{"formula": "MoFe2P12", "sg": "#60", "case": "small hole polaron", "xc": "r²SCAN", "remark": "no self-trapped carrier was found", "energy gain upon self-trapping [eV]": 0.00}
{"formula": "antiperovskite Mn3SnN", "sg": "Pm-3m", "case": "dilute Ni solute", "xc": "r²SCAN", "remark": "it replaces Mn; with a chemical potential of -0.13 eV for the replaced atom", "dissolution energy from the elemental solute [eV]": 0.41}